First-principles data

compound & space group & system & theory & remark & result \\
\hline
Ge(110), with one H on each top Ge atom & - & etch step (*Ge)(*GeH)2Ge• + SF4(g) → (*Ge)(*GeH)2GeF + SF3(g) (the dangling bond taking F from SF4), 1.36 nm² cell & r²SCAN+rVV10 & a structure isn't fully relaxed & ZPE contribution to the overall reaction energy (reactants and products both separated) -0.06 eV \\
bare Si(100) p(2×2) surface with tilted dimers & - & Cl atom (bonded to Si of the surface) of reacted MoO2Cl2 (split into ClMoO2 (on Si) and Cl (on Si)), at a coverage of 0.85/nm² & HSE06 ΔSCF on r²SCAN+rVV10 geometries & its lab check passed, but had no case like this; other products may be lower & Cl 2p3/2 binding energy (referenced to the vacuum level of the adsorbate-free surface, calibrated to one measured line) 204.05 eV \\
zincblende ZnO with 4.17% of the anion sites occupied by S & - & Zn48O46S2 periodic cell, no epitaxial constraint, relaxed lattice & HSE06 on r²SCAN+rVV10 geometries & not checked against measurements & VBM position with the wurtzite VBM as zero, anion-aligned -0.01 eV; ΔE_c relative to wurtzite (anion-aligned) -0.13 eV \\
hydroxylated (101) surface of α-cristobalite SiO2, 4.9 OH nm⁻², all single silanols & - & reaction O-H* + Ni(iPr-amd)2 → O-Ni(iPr-amd)* + HiPr-amd (first ligand exchange; iPr-amd = N,N'-diisopropylacetamidinato), 1.63 nm² simulation cell & r²SCAN+rVV10 & the saddle covers only part of the step & difference in zero-point energy between the transition state and the adsorbed state -0.08 eV; ZPE correction to the transition state energy, referenced to the separated reactants -0.04 eV \\
hafnium silicate & No. 141 & F-P pair (FO–PSi), charge -4, C1 symmetry, atom: the defect's P, with 1 O, 1 Si and 1 Hf as neighbours & r2SCAN meta-GGA & - & on-site force constant along the stiffest axis (all other atoms fixed) 35.9 eV/Å²; second-largest eigenvalue of the single-atom Hessian (all other atoms frozen) 26.0 eV/Å²; minimum principal value of the onsite force-constant tensor Φ_ii (all other atoms clamped) 14.5 eV/Å² \\
Al & Fm-3m & randomly placed Pd atoms on Al sites, 12.0 per 100 lattice sites & LDA on PBEsol geometries & - & DOS at E_F 0.37 states/(eV atom) \\
bare β-Ga2O3 (010) surface & - & surface Ga atom (bonded to 3 O, and to O of the adsorbate; level with the adsorbate-free surface's top heavy atom) beside reacted AlMe2(OiPr) (split into C4H10AlO (on Ga and O) and CH3 (on Ga)), at a coverage of 0.73/nm² & PBEsol ΔSCF on r²SCAN+rVV10 geometries & its lab check passed, but had no case like this; the surface is metastable, as it has a lower form; other products may be lower & Ga 2p3/2 binding energy shift relative to the substrate peak 0.40 eV \\
a Si vacancy near the interface of HfO2/SiO2 on Si(110) & - & 0.6 Å into the Si from interface 4, the lower (110) face of Si against SiO2, at a site bonded to 1 O + 3 Si & TASK & one site in one model; the defect moves or rebonds away from this site; includes a wider rearrangement of the stack; not converged with the cell's size; the same calculation in HSE06 missed its lab check & U_eff = E(q+1) + E(q−1) − 2E(q) at q = +1 -0.21 eV; U_eff = E(q+1) + E(q−1) − 2E(q) at q = 0 1.38 eV; U_eff = E(q+1) + E(q−1) − 2E(q) at q = -1 0.03 eV \\
gas-phase dissociation TiH(iPr)3⁺ (rearranged) → TiH(iPr)2⁺ + iPr & - & - & ωB97M-V//ωB97X-D3(BJ) & not checked against measurements & ΔE of dissociation at 0 K 2.38 eV \\
adsorbed TaF5 on the aluminum-terminated (110) surface of Al3Ta already bearing 5.0 C2H5 per square nanometer & - & periodic surface cell of 1.4 square nanometres & optB88-vdW//rev-vdW-DF2 & the same calculation in rev-vdW-DF2 missed its lab check on clean surfaces; the layer rearranges into a higher form than its reference, and a lower one may exist & adsorption energy ΔE_ads (exothermic negative) -0.83 eV; ΔE_ads relative to the clean surface (positive = weaker adsorption) 1.51 eV \\
SiC & F-43m & Cr on Si's site at the Si core of the Lomer edge dislocation, Burgers vector 1/2⟨110⟩, line along ⟨110⟩, glide plane (001), core structure: 5/7 ring, one defect per 12.3 Å of line & r2SCAN meta-GGA & this method missed its lab check in Si; the crystal between the cell's cores is strongly sheared & binding energy to the dislocation (positive = attractive) at a Fermi level 0.34 eV above the VBM 0.72 eV; binding energy to the dislocation (positive = attractive) at a Fermi level 1.66 eV above the VBM 0.98 eV \\
reaction Pt(acac)2(g) + 6 HCOOH(g) → Pt(s) + 16 CO(g) + 13 H2(g) & - & acac: acetylacetonate & r²SCAN+rVV10//rev-vdW-DF2 & this method missed its lab check, putting depositions too far uphill & ΔE_elec of reaction 21.86 eV; ΔG at 200 °C with each gas at 1 bar 3.66 eV; ΔG at 300 °C with each gas at 1 bar 0.60 eV; ΔG at 400 °C with each gas at 1 bar -2.48 eV \\
Al3Ir & No. 194 & free-standing (10-10) slab, 0.83 nm thick,, 7 atomic layers, symmetric Al termination & PBEsol on rescaled r²SCAN geometries & not checked against measurements & per-atom excess energy E_exc vs. bulk (0 K, extra atoms vs. Al metal) 0.357 eV atom⁻¹; 0 K surface excess energy per nominal area with a metallic Al reservoir for off-stoichiometric atoms 1.56 J/m² \\
a free-standing (101) film of 6 cation layers cut from tetragonal (P42/nmc) Hf0.5Zr0.5O2 & - & indexed on a 3.6 × 3.6 × 5.2 Å cell, Hf and Zr in alternate planes, with 2 H2O taken up on each face, doped with 2 Gd for Hf and 1 O vacancy per 45 Å² cell, dopants in the middle layers & PBEsol on r²SCAN+rVV10 geometries & not checked against measurements; sensitive to the arrangement of H; its sign can depend on which middle layer the dopants took & Δ(ΔE_vac) on doping (higher minus lower vacuum-level face of the undoped film) 0.24 eV \\
gas-phase dissociative ionization e⁻ + YCp2H → YCp2 + H⁺ + 2 e⁻ & - & - & ωB97M-V//ωB97X-D3(BJ) & not checked against measurements & thermochemical threshold at 0 K 16.73 eV \\
amorphous oxide of In and Zn in the atomic ratio 1:1 & - & In atom (neighbours O at 2.17, 2.20, 2.20, 2.23, 2.30 and 2.45 Å; nearest metal In at 3.03 Å), pristine structure from quench run 5 & r²SCAN ΔSCF & not checked against measurements; a learned potential made the glass & In 3d XPS binding energy shift vs. the mean over In atoms in the defect-free film 0.45 eV \\
amorphous In-Ga-Zn oxide (In:Ga:Zn = 2:1:3) & - & O atom (bonded to 1 In and 2 Zn at 1.90 to 2.08 Å), defect-free, quenched sample 6 & r2SCAN meta-GGA & such values missed their lab check; a learned potential made the glass; the sign means little, as η is near 1 & ¹⁷O quadrupole coupling constant (C_Q) 3.15 MHz; electric-field-gradient (EFG) asymmetry η 0.92 \\
amorphous oxide of In and Zn in the atomic ratio 5:1 & - & H on metal at interstitial H (charge -1) & LAK on r²SCAN geometries & such values missed their lab check, which had only other elements; a learned potential made the glass; some sites aren't minima in HSE06; some sites include a lasting rearrangement of the glass; most sites probably have a lower form & magnitude of the ²H quadrupole coupling constant C_Q (e²qQ/h), mean of 4 sites bonded to 1 In and 1 Zn 0.053 MHz \\
amorphous oxide of Ga and Zn in the atomic ratio 1:1 & - & O atom (bonded to 2 Ga and 1 Zn; 1.90 Å from the defect) at interstitial H (charge +1; as a hydroxyl; nearest metals Zn at 2.4 Å, Zn at 2.4 Å, Zn at 2.6 Å, Ga at 2.7 Å and Zn at 2.7 Å) & LAK on r²SCAN geometries & such values missed their lab check; a learned potential made the glass; includes a lasting rearrangement of the glass & ¹⁷O quadrupole coupling constant (C_Q) 4.50 MHz \\
Ru(dmbd)(CO)3 adsorbed on Ru(0001) precovered with 7.5 CO per nm² & - & 1.59 nm² cell, dmbd: 2,3-dimethylbutadiene & rev-vdW-DF2 & this method missed its lab check on clean surfaces & adsorption energy ΔE_ads (exothermic negative) -3.32 eV \\
amorphous Ga-Zn oxide (Ga:Zn = 1:2) & - & O atom (bonded to 1 Ga and 3 Zn; 2.63 Å from the defect) at interstitial H (charge -1; as H on metal; nearest metals Zn at 1.7 Å, Zn at 1.7 Å, Zn at 2.6 Å, Ga at 2.7 Å and Zn at 2.7 Å) & LAK on r²SCAN geometries & such values missed their lab check; a learned potential made the glass; usually not the lowest form at this charge; the sign means little, as η is near 1 & ¹⁷O quadrupole coupling constant (C_Q) -1.93 MHz \\
amorphous Al2O3 on amorphous InGaZn4O7 & - & Zn atom (bonded to 2 O at 1.96 to 2.09 Å and 1 Ga at 2.38 Å; 1.7 Å from the defect's centre; 0.1 Å into the amorphous Al2O3 from the interface) at an O vacancy (charge 0; 1.0 Å into the amorphous InGaZn4O7 from the interface) in a stack & HSE06 ΔSCF & atoms' shifts narrowly missed their lab check; one small model of the interface; includes a wider rearrangement of the stack; atoms move off their sites & Zn 2p core-level shift relative to the same atom in the defect-free structure 0.21 eV \\
heavily Cd-doped InAlP2 (P-4m2) with 6.25% substitution on the In sublattice (6.8×10²⁰ cm⁻³) & - & ordered-alloy model without spin-orbit coupling, periodic arrangement of neutral dopant atoms, undoped bulk r2SCAN cell dimensions & r2SCAN meta-GGA & not checked against measurements & band velocity at E_F normalised to the undoped value after correction for band folding by the dopant array 0.96; fraction of spectral weight remaining in the unfolded band at the Fermi surface (FS) 86 %; Cd character of the band at the Fermi surface 4.4 %; site-projected band weight at the Fermi surface (replaced atom, before doping) 1.1 % \\
Co(PF3)2* → Co(PF3)* + PF3* on Co/Si-terminated CoSi2(110) & - & - & harmonic transition-state theory on optB88-vdW//rev-vdW-DF2 & the same calculation in rev-vdW-DF2 missed its lab check on barriers & log₁₀ of the forward rate constant k_f (s⁻¹) at 200 °C 8.3; log₁₀ of the forward rate constant k_f (s⁻¹) at 300 °C 9.1; log₁₀ of the forward rate constant k_f (s⁻¹) at 400 °C 9.7; log10 of the backward rate constant in site⁻¹ s⁻¹ at 300 °C and unit coverages -4.1 \\